{"compound": "near-interfacial oxygen vacancy in the SiO2/GaN(1-100) system", "system": "4.5 Å into the amorphous SiO2 from interface 1, at a site bonded to 2 Si", "method": "HSE06 hybrid DFT", "remark": "one site in one model; a metastable level; this method missed its lab check", "transition level above valence band of GaN (+1/0) [eV]": 0.37, "transition level below conduction band of GaN (+1/0) [eV]": 2.84, "transition level above valence band of amorphous SiO2 (+1/0) [eV]": 1.41, "transition level below conduction band of amorphous SiO2 (+1/0) [eV]": 6.06}